[rSCAN] NiPtSi (F-43m): volume = 13.9 Å³ per atom
[DFT (PBEsol)] N3TiWZr (P3m1): volume = 10.3 Å³ per atom